Computed values

With r2SCAN+rVV10, we obtain for C4H9N7 (space group P21/m) (at 4 GPa) (remark: doubtful) a mh* (harmonic average over directions) of 6.790 m_0.

With PBEsol+U, we obtain for cubic Ba2UPbO6 (space group Fm-3m, cubic) a mh* (harmonic average over directions) of 2.089 m_0.

Calculations on a two-dimensional structure of ordered AlSe0.5S0.5 (lattice fixed to that of Ga2SeS) with GLLB-SC yield a mh* (harmonic average over directions) of 2.950 m_0.

Calculations on BN (space group P-6m2) (+3% uniaxial strain along [1-100], other dimensions held) with rev-vdW-DF2 (remark: doubtful) yield a mh* (harmonic average over directions) of 1.333 m_0.